Calculated properties

- K3IrO5 (C2/m): r2SCAN maximum local magnetic moment 0.60 μ_B, μ_0M_s 0.00 T, E(lowest non-FM order) − E(FM) -11 meV per magnetic atom
- Na₂Li₉MgV₁₁SiO₃₆ (P1, triclinic): r2SCAN formation enthalpy -2.56 eV per atom
- PdZr₈P₄Se₈(0001) surface (R-3m, rhombohedral), slab: large: r2SCAN r²SCAN ΔE_ads(F) 0.82 eV
- RhCuGa2 (Cmme), (110) surface: RPBE (remark: on (110), next to Cu and Rh) E_ads(dissociated H₂, adjacent fragments, RPBE) 0.05 eV
- CsHf₈Nb₈Si₁₆Sb₉Te₇ (Cm, monoclinic): r2SCAN+rVV10 cell volume per atom 22.8 Å³/atom
- LiMgBN₂ (I-4m2, tetragonal): HSE06 computed VBM–CBM gap 3.83 eV
- Mo2Ni21B7 (Fm-3m): r2SCAN bulk elastic modulus 262 GPa
- FeCrWO6 (P42nm): r2SCAN+U formation enthalpy -2.11 eV per atom
- ordered Mn₂Sn₀.₅Ge₀.₅ (P4/nmm, tetragonal): r2SCAN magnetic moment 0.00 Bohr magnetons per atom
- Li₁₂Mg₃Hf₂Zr₇N₁₈ (Cm, monoclinic): r2SCAN formation enthalpy -1.34 eV per atom
- Sb₂Te₂S (R-3m, rhombohedral): HSE06 computed minimum direct energy gap 0.47 eV, computed band gap in the presence of spin-orbit coupling 0.16 eV
- Os₂HfSn(210) surface (Fm-3m, cubic): r2SCAN+rVV10 γ_surf 3.00 J m-2
- Hf₂Pt₂SnGe (P-4m2, tetragonal): r2SCAN+rVV10 cell volume per atom 20.1 Å³/atom
- Sr₃MoO₆(11-20) surface (R-3, rhombohedral): r2SCAN (remark: may be polar) γ_surf 1.39 J m-2
- Zr3Ta8C7 (P-3m1), dilute Cu solute: PBEsol Cu solution enthalpy 3.01 eV, enthalpy of dissolution per Cu atom at saturation 3.01 eV, misfit volume of Cu -2.5 Å³, change in heat of solution ΔH_sol on going from the elemental reference to saturation 0.00 eV
- In₈Ga₇MoF₃₂ (P-1, triclinic): r2SCAN formation enthalpy -2.53 eV per atom